{"formula": "Al₂O₃ film on a cation-terminated (001) In₀.₅Ga₀.₅As substrate", "case": "As atom (bonded to 1 Si at 2.41 Å, 1 Ga at 2.61 Å and 2 In at 2.67 to 2.73 Å; bonded to the added Si; 1.9 Å into the In0.5Ga0.5As from the interface) at a Ga dangling bond (backed by two As and one O) with Si in place of the Ga (charge +2; 0.9 Å into the In0.5Ga0.5As from the interface) in a stack", "xc": "HSE06", "remark": "one small model of the interface; the alloy is an ordered stand-in; includes a wider rearrangement of the stack; the defect has rebonded away from its first site", "arsenic partial atomic charge (IAO scheme, ground state) [e]": -0.23}